With r2SCAN, we obtain for amorphous Fe61B20Hf19 (remark: a learned potential made the glass; the density missed its lab check) a mean coordination by solid-angle shells of 11.945 and a mean bond length by solid-angle shells of 2.584 Å.

Calculations on mobile electrons in tetragonal Cu$_2$AlBSe$_4$ in I-4 with HSE06+SOC yield a Seebeck coefficient at 600 K (doping 1e+18 per cm³) of -532 μV/K, a Seebeck coefficient at 600 K (doping 1e+19 per cm³) of -339 μV/K, a Seebeck coefficient at 600 K (doping 1e+20 per cm³) of -185 μV/K and a Seebeck coefficient at 600 K (doping 1e+21 per cm³) of -96 μV/K.

With r2SCAN+rVV10 and r2SCAN, we obtain for orthorhombic SiSeS in Ima2 a hole polaron mass of 2.4 m_e.

With r2SCAN+rVV10, we obtain for Ni(111) on LiTaO3(11−20) (lithium niobate structure) (remark: this method failed a lab check: a work of adhesion's change between two substrates) a work of separation of 1.26 J/m², a work of adhesion (at most twice the metal's surface energy) of 1.26 J/m² and a contact angle of 119 degrees.

Calculations on Gd on Zn's site in ZnSnAsP in I212121 with r2SCAN with HSE06 band edges (remark: 4f levels left out) yield a transition level above valence band (+1/0) of 1.13 eV and a transition level below conduction band (+1/0) of 0.01 eV.

Calculations on tetragonal Y$_5$Co$_2$Al in I4/mcm with r2SCAN yield a mean Bader basin volume (Y) of 19.9 Å³, a mean Bader basin volume (Co) of 27.8 Å³ and a mean Bader basin volume (Al) of 42.2 Å³.

With r2SCAN, we obtain for tetragonal Sr$_2$ZrNbO$_6$ in P4/mmm a Curie Weiss temperature of 66 K.

With r2SCAN+rVV10, we obtain for C2/m CuAl(11-2) on I-42d SiO2(100) an interface dipole of -0.65 eV.

Calculations on cubic Ba$_2$MnTiO$_6$ in Fm-3m with r2SCAN+SOC yield an orbital moments (spins along [1 1 −1], Mn) of -0.013 μB and an orbital moments (spins along [1 −1 0], Mn) of -0.014 μB.

Calculations on tetragonal VRh$_4$Ga$_3$ in P4/mmm with r2SCAN yield a mean spins with what they induce (V) of 2.17 μB.

With r2SCAN+rVV10 shifted to the HSE06 gap, we obtain for monoclinic FrCl$_4$F in C2/m a Abbe number of 19.

With r2SCAN+SOC, we obtain for Cr3TeO8 in P63mc a magnetic anisotropy energy of -0.080 meV per magnetic atom.

With r2SCAN+rVV10, we obtain for monoclinic Ga$_2$TeS$_2$ in Cc a rms displacement at 298 K (Ga, a) of 0.107 Å, a rms displacement at 298 K (Ga, b) of 0.111 Å, a rms displacement at 298 K (Ga, c) of 0.104 Å, a rms displacement at 298 K (Te, a) of 0.109 Å, a rms displacement at 298 K (Te, b) of 0.105 Å and a rms displacement at 298 K (Te, c) of 0.096 Å.

Calculations on triclinic MgFe$_4$P$_{12}$O$_{36}$ in P1 with r2SCAN+U yield an elastic constant (C46) of 0.3 GPa.

With r2SCAN, we obtain for the amorphous Sc$_{0.8}$Ca$_{0.2}$O$_{1.4}$/In$_2$AsP interface (remark: a learned potential made the glass; this method failed its lab check) an insulator density of 3.522 g/cm³ and an insulator's optical permittivity of 3.975.

Calculations on monoclinic Sr$_8$N$_4$F$_3$ in C2/m with r2SCAN yield an electrons per atom (filled shells, N 2p) of 4.8, a band centre from the valence band top (filled shells, N 2p) of -1.16 eV, an electrons per atom (filled shells, F 2p) of 5.8 and a band centre from the valence band top (filled shells, F 2p) of -7.37 eV.

Calculations on hexagonal Sc$_2$Fe$_3$Si in P6$_3$/mmc with r2SCAN+SOC yield an orbital moments (spins along c, Fe) of 0.048 μB and an orbital moments (spins along a, Fe) of 0.042 μB.

Calculations on the titanium dioxide (110) (rutile type)/platinum(111) interface with r2SCAN+rVV10 (remark: this method failed a lab check: a work of adhesion's change between two substrates) yield a work of separation of 0.69 J/m², a work of adhesion (at most twice the metal's surface energy) of 0.69 J/m² and a contact angle of 132 degrees.

With r2SCAN+SOC, we obtain for holes in Pb4Zr3TiO12 in Pm a highest power factor over relaxation time (with a coefficient of at least 100 microvolt per K, 300 K) of 8.8 ×10¹⁰ W/(m K² s).

Calculations on Mn on Ba's site in Ba3P2Se8 in P21/c (site 4e at 0.42 0.52 0.33, in the growth that favours it most) with r2SCAN+rVV10 with HSE06 band edges yield a formation energy with Fermi level at valence band top (charge +3) of 1.85 eV, a formation energy with Fermi level at valence band top (charge +2) of 1.80 eV, a formation energy with Fermi level at valence band top (charge +1) of 1.78 eV, a formation energy with Fermi level at valence band top (charge 0) of 1.89 eV and a formation energy with Fermi level at valence band top (charge -1) of 3.91 eV.

Calculations on tantalum nitride in contact with In$_2$AsP(110) with r2SCAN yield an interface energy of 0.56 J/m².

With r2SCAN+SOC, we obtain for orthorhombic LaMn$_2$PN in Cmcm an orbital moments (spins along b, Mn) of 0.012 μB and an orbital moments (spins along a, Mn) of 0.009 μB.

Calculations on Ca5InAl2 in I4/mcm with r2SCAN yield a field gradient Vzz (In) of 2.92 ×10²¹ V/m², a field gradient's asymmetry (In) of 0.00, a quadrupole coupling size (In) of 54.6 MHz, a highest NQR line (In) of 9.10 MHz, a field gradient Vzz (Al) of -2.58 ×10²¹ V/m² and a field gradient's asymmetry (Al) of 0.26.

With r2SCAN+SOC, we obtain for orthorhombic VFeCoIr in Pmmm an orbital moments (spins along a, Ir) of 0.055 μB.

Calculations on tetragonal Hf$_5$Co$_2$Au in I4/mcm with r2SCAN yield a quadrupole coupling size (Au) of 48.0 MHz and a highest NQR line (Au) of 24.0 MHz.

With r2SCAN+SOC, we obtain for mobile electrons in 15R-zinc sulphide a Seebeck coefficient at 300 K (doping 1e+18 per cm³) of -288 μV/K and a Seebeck coefficient at 300 K (doping 1e+19 per cm³) of -117 μV/K.

Calculations on hexagonal CuAuAl$_2$O$_4$ in P-6m2 with r2SCAN (remark: signs depend on the cell's orientation) yield a second-harmonic coefficient (d22) of 0.20 pm/V.

Calculations on HfFeIr4Zn2 in P4/mmm with r2SCAN yield a field gradient Vzz (Ir) of -2.92 ×10²¹ V/m², a field gradient's asymmetry (Ir) of 0.74, a quadrupole coupling size (Ir) of 57.7 MHz and a highest NQR line (Ir) of 31.4 MHz.

Calculations on monoclinic Na$_4$FePtO$_6$ in C2 with r2SCAN+U yield a rms displacement along one axis at 298 K (Na) of 0.096 Å, a rms displacement along one axis at 298 K (Fe) of 0.070 Å, a rms displacement along one axis at 298 K (Pt) of 0.056 Å and a rms displacement along one axis at 298 K (O) of 0.077 Å.

Calculations on Pb2IrBr8 in P-1 with r2SCAN+rVV10 shifted to the HSE06 gap yield a direct absorption at 589 nm of 5.5 per μm.

With r2SCAN+rVV10, we obtain for Ba4RhPd in C2/c a resistivity times mean free path along worst axis of 58.8 ×10⁻¹⁶ Ω m².

Calculations on InAs0.4375P0.5625/GaP0.3125Sb0.6875 on InP(001) with HSE06+SOC yield an electron barrier from the first layer into the second of 0.631 eV and a computed second layer's gap of 0.926 eV.